Calculated properties

1. non-crystalline InGaZnO4, O atom (bonded to 2 In and 2 Ga at 1.96 to 2.34 Å), melt-quench model no. 5, without defects: DFT (r2SCAN) (remark: such values missed their lab check; a learned potential made the glass) C_Q (e²qQ/h) of ¹⁷O 2.73 MHz, quadrupolar asymmetry parameter ηQ 0.48
2. amorphous SiO2 film surface with an areal OH density of 4.1/nm², MoCl5 adsorbed on a full inhibitor layer of phenylphosphonic acid (bound by PhPO3H2 + OH* → PC6H6O3* + H2O; 3.4 per nm²), less one molecule per cell,, lateral cell area 1.45 nm², under 10 Pa of gas: transition-state theory on r²SCAN+rVV10 (remark: not checked against measurements; one patch of a glass that a learned potential made; the slab has a lower form; with estimated vibrations) log10(equilibrium coverage) of the molecularly adsorbed species at 400 °C, as a fraction of sites and with reactions neglected -0.4